First-principles data

Task: estimate the DD-r2SCAN result for the magnesium-boron pair (Mg(Si)–B(Si)) in alpha-quartz O2Si in P3221 (ground-state structure at each charge state q) (remark: not checked against measurements).
Answer: relaxation volume (charge -2, Fermi level at the valence band top) 5.6 Å³ and relaxation volume (charge -2, Fermi level at the conduction band bottom) -35.7 Å³